GGA-PBEsol predicts that Ba4Pd2TeS (Imma) has a ΔH_mix relative to Ba2PdS (Imma) and Ba2PdTe (Imma) of 38.99 meV per atom and a hole conductivity effective mass (directional harmonic mean) of 0.191 m_e.